DFT results

An arsenic atom occupying a hafnium lattice site (As_{Hf}) in monoclinic HfO2 [P2_1/c] (net spin 0 μB at charge -3 and 1 μB at charge -4) was studied in HSE06 hybrid DFT (remark: one charge is never the lowest (negative U); the same atoms are lower as another defect; a lower electronic state was found; it has rearranged away from the named sites; one vibration describes it poorly; the host also self-traps holes; such values missed their lab check), where its emission bandwidth at 0 K for hole capture by a center of charge -4 equals 0.40 eV.